First-principles data

We ran r2SCAN, for the best-conducting or the mean polarisation on Ir3Se8 [R-3] (remark: above a zero of ε1 at 0.59 eV that is too damped to count) and found that its energy of the lowest plasmon for the best-conducting or the mean polarisation is 22.22 eV.
We ran r2SCAN, from the optical spectrum on NbB3 [C2/c, no. 15] and found that its plasma energy of the free electrons is 4.83 eV.
We ran r2SCAN meta-GGA on HfTi2N3 [Immm] and found that its density is 8.51 g/cm³, its energy above competing phases is 32 meV/atom, its cohesive energy is 6.92 eV/atom and its states at Fermi level is 0.40 per eV per atom.
When Cu2GaAlS4 [I-4, no. 82] is calculated with r2SCAN meta-GGA, the lattice thermal conductivity along a at 300 K by the Boltzmann equation in r2SCAN is 8.35 W/(m K), the lattice thermal conductivity along b at 300 K by the Boltzmann equation in r2SCAN is 8.35 W/(m K), the lattice thermal conductivity along c at 300 K by the Boltzmann equation in r2SCAN is 7.97 W/(m K), the free path beyond which half of the heat is carried at 300 K by the Boltzmann equation in r2SCAN is 296.0 nm, the mean lattice thermal conductivity with one isotope of each element at 300 K by the Boltzmann equation in r2SCAN is 8.25 W/(m K) and the share of the heat-carrying phonons' scattering that is by four-phonon collisions at 300 K by the Boltzmann equation in r2SCAN is 12.2 %.